Within MS2, Y2Fe14B in P42/mnm is found to have a spin moment of Y of 0.23 μB, a spin moment of Fe of 2.81 μB and a spin moment of B of 0.20 μB. In experiments on it, the ordered moment is 2.15 μB (for Fe, 4e site, neutron diffraction).